TiSiO4 (Cmmm), +0.75% biaxial strain in the (001) plane
functional: DFT (PBEsol)
length of lattice vector a: 6.285 Å
lattice constant b: 6.341 Å
unit cell dimension c: 2.774 Å
density: 4.204 g/cm3
average nearest-neighbor distance: 1.831 Å
shortest center-to-vertex distance in the O coordination polyhedron: 1.807 Å

SiC (silicon carbide) (R-3m)
functional: PBE0@PBE
calculated smallest direct gap: 3.269 eV
measured: SiC (3C, F-43m): smallest direct gap 6.0 eV (298 K)